cubic BAs (F-43m, cubic); r²SCAN; calculated density 5.20 g/cm³; formation energy ΔEcp relative to the most competing phases 19 meV/atom; crystal binding energy relative to isolated atoms 4.63 eV per atom [measured: density 5.22 g/cm³ (zincblende, 300 K)]
tetragonal Rb4LiCl5 (I4/m, tetragonal); r2SCAN+rVV10; calculated density 3.02 g/cm³; crystal binding energy relative to isolated atoms 3.33 eV per atom
orthorhombic K3AgTe5 (Amm2, orthorhombic); r2SCAN+rVV10; calculated density 4.40 g/cm³; crystal binding energy relative to isolated atoms 2.65 eV per atom; D(EF) 0.408 per eV per atom
tetragonal Sr2SnSe4 (I41/a, tetragonal); r²SCAN; calculated density 4.01 g/cm³; formation energy ΔEcp relative to the most competing phases 7 meV/atom; crystal binding energy relative to isolated atoms 3.96 eV per atom
V6Ge2B (P-62m); r²SCAN; calculated density 6.68 g/cm³; formation energy ΔEcp relative to the most competing phases 49 meV/atom; crystal binding energy relative to isolated atoms 5.14 eV per atom; D(EF) 0.66 per eV per atom
CuFeCl4 (P-42c); r2SCAN+U; calculated density 2.90 g/cm³; formation energy ΔEcp relative to the most competing phases 57 meV/atom
rhombohedral SeSCl2 (R3, rhombohedral); r2SCAN+D4; calculated density 2.03 g/cm³
cubic Laves phase TaBe2; r²SCAN; calculated density 9.59 g/cm³; formation energy ΔEcp relative to the most competing phases 30 meV/atom; crystal binding energy relative to isolated atoms 5.40 eV per atom; D(EF) 0.41 per eV per atom [measured: density 9.79 g/cm³ (powder, pycnometry)]
cubic LiGd2Cu (Fm-3m, cubic); GGA-PBE; calculated density 6.90 g/cm³; formation energy ΔEcp relative to the most competing phases 81 meV/atom; crystal binding energy relative to isolated atoms 3.16 eV per atom; D(EF) 0.82 per eV per atom
rhombohedral CoMnFeOsO6 (R3, rhombohedral); r2SCAN+U; calculated density 7.12 g/cm³; formation energy ΔEcp relative to the most competing phases 46 meV/atom
MnIn4Cr3O14 (R-3); r2SCAN+U; calculated density 6.37 g/cm³; formation energy ΔEcp relative to the most competing phases 68 meV/atom
tetragonal Ba4Zr5O8N4 (I4/mmm, tetragonal); r2SCAN+rVV10; calculated density 6.16 g/cm³; formation energy ΔEcp relative to the most competing phases -25 meV/atom; crystal binding energy relative to isolated atoms 6.81 eV per atom
rhombohedral NdScN2 (R-3m, rhombohedral); GGA-PBE; calculated density 6.30 g/cm³; D(EF) 0.04 per eV per atom
orthorhombic NaLiCa2F6 (Cmc21, orthorhombic); r²SCAN; calculated density 2.81 g/cm³; formation energy ΔEcp relative to the most competing phases 66 meV/atom; crystal binding energy relative to isolated atoms 4.91 eV per atom
Co2Pt3O8 (R-3m); r2SCAN+U; calculated density 9.10 g/cm³; formation energy ΔEcp relative to the most competing phases 132 meV/atom
Si2I2Br3 (P-1); r2SCAN+D4; calculated density 3.44 g/cm³; formation energy ΔEcp relative to the most competing phases 190 meV/atom
orthorhombic Sr2Si; r2SCAN+rVV10; calculated density 3.42 g/cm³; formation energy ΔEcp relative to the most competing phases -37 meV/atom; crystal binding energy relative to isolated atoms 3.38 eV per atom
cubic Cs6OI2 (Fm-3m, cubic); r2SCAN+rVV10; calculated density 3.67 g/cm³; crystal binding energy relative to isolated atoms 2.25 eV per atom; D(EF) 0.348 per eV per atom
trigonal BaB2S2O10 (P3221, trigonal); r²SCAN; calculated density 3.18 g/cm³; formation energy ΔEcp relative to the most competing phases 38 meV/atom; crystal binding energy relative to isolated atoms 5.38 eV per atom
orthorhombic V2Cr2Si3B2 (Cmmm, orthorhombic); GGA-PBE; calculated density 5.34 g/cm³; formation energy ΔEcp relative to the most competing phases 231 meV/atom; crystal binding energy relative to isolated atoms 5.37 eV per atom; D(EF) 0.67 per eV per atom
AgCuMnTe2 (Cc); r2SCANh; calculated density 5.91 g/cm³
H4P2O3 (P1); r2SCAN+D4; calculated density 1.76 g/cm³; formation energy ΔEcp relative to the most competing phases 90 meV/atom
rhombohedral LiLuTe2 (R-3m, rhombohedral); r2SCAN+rVV10; calculated density 6.63 g/cm³; formation energy ΔEcp relative to the most competing phases 7 meV/atom; crystal binding energy relative to isolated atoms 4.25 eV per atom
rhombohedral AuSiP (R3m, rhombohedral); r²SCAN; calculated density 6.98 g/cm³; formation energy ΔEcp relative to the most competing phases -118 meV/atom; crystal binding energy relative to isolated atoms 4.06 eV per atom